Computed values

We ran SevenNet-0 (machine-learned potential) on Ag₂LiGaF₆ (Fm3̄m) and found that its formation energy is -2.0 eV per atom.
When Na₅HBr₃F (Cm) is calculated with DFT (PBEsol) (remark: without LO-TO splitting), the highest zone-center phonon is 694 cm⁻¹.
When BaSrTa2O6 (P4/mmm) is calculated with vdW-DF-cx, the formation energy is -3.2 eV per atom.
When cubic perovskite BaMoO3 (Pm-3m) (+3.6% biaxial strain in the (001) plane) is calculated with r2SCAN meta-GGA, the density is 6.763 g/cm³, the mean distance to the nearest neighbour is 2.201 Å, the shortest distance from O to its first shell of neighbours is 1.973 Å, the longest distance from O to its first shell of neighbours is 2.092 Å and the strain normal to the (001) plane is -2.312 %. In the lab, unstrained BaMoO3 (cubic perovskite, Pm-3m) shows a density of 7.08 g/cm³ (theoretical density).
When VFeCoAl (F4̄3m) is calculated with SevenNet-l3i5 (machine-learned potential), the formation energy is -0.4 eV per atom.
We ran r2SCAN meta-GGA on K₆Hg₃O (C2/m) (at 3 gigapascals) and found that its lowest optical phonon at the zone centre (negative if imaginary) is 23.15 cm⁻¹.
We ran DFT (PBEsol) on Ba₂Sc₂Ag₂S₄TeSe (Amm2) and found that its highest zone-centre vibration of the computed cell is 292.7 cm⁻¹.
When Nb₅Ni (Cmmm) (at 15 gigapascals) is calculated with vdW-DF3-opt1, the density of states within about 0.2 eV of the Fermi level is 0.920 states/eV per atom.
When Ti₂AlRh (P4/mmm) is calculated with AM05, the density of states within about 0.2 eV of the Fermi level is 1.063 states/eV per atom and the mean Fermi velocity is 3.296 10⁵ m/s.
We ran r2SCAN meta-GGA on Nb₃Ru (Pm3̄n) and found that its phonon-limited resistivity at 300 K is 28 μΩ cm.
We ran PET-MAD-S 1.6 (machine-learned potential) on CaLa₂SbN (P4/mmm) and found that its bulk modulus is 65 GPa.
We ran PET-MAD-S 1.6 (machine-learned potential) on Pb2CdS3 (Immm) (+4.5% biaxial strain in the (001) plane, other dimensions held) and found that its energy relative to the unstrained cell is 38.49 meV/atom and its mean in-plane stress, positive in tension is 5.052 GPa.
When rutile HfO₂ (P4₂/mnm) (biaxially strained by +1% in the (001) plane) is calculated with LAK, the energy relative to the unstrained cell is 2.458 meV/atom and the mean in-plane stress, positive in tension is 3.877 GPa.
When Ga₃AlP₂As₂ (R3m) (biaxially strained by +3% in the (112̄0) plane) is calculated with GFN1-xTB (tight binding), the energy relative to the unstrained cell is 15.81 meV/atom and the mean in-plane stress, positive in tension is 3.585 GPa.
We ran r2SCAN meta-GGA on LuCuSi (P6₃mc) (biaxially strained by +3% in the (0001) plane) and found that its lowest optical phonon at the zone centre (negative if imaginary) is 97.73 cm⁻¹.
When CuAu (P3̄m1) is calculated with r2SCAN meta-GGA, the resistivity from phonons at 300 K (in the basal plane) is 4.057 μΩ cm, the resistivity from phonons at 300 K (along c) is 7.079 μΩ cm, the electron-phonon coupling constant λ is 0.305 and the electrons' mean free path at 300 K is 18.54 nm. Experiment gives CuAu (Fm-3m) a resistivity of 14 μΩ cm (atomically disordered).